Formula & Case & Method & Remark & Quadrupole coupling C_Q of ¹⁷O [MHz] & Field-gradient asymmetry η \\
\hline
a-InGaZnO₄ at a low density of 5.24 g/cm³ & O atom (bonded to 3 Ga; to 3 Ga and 1 Zn without the defect; 1.67 Å from the defect) at interstitial H (charge -1; as a hydroxyl; nearest metals In at 2.6 Å, In at 2.6 Å, Ga at 2.7 Å, Ga at 2.8 Å and In at 2.8 Å) & r2SCAN meta-GGA & such values missed their lab check; a learned potential made the glass; metals trap two of the electrons, and in HSE06 such forms are almost never as stable as charge +1 & -3.07 & 0.86 \\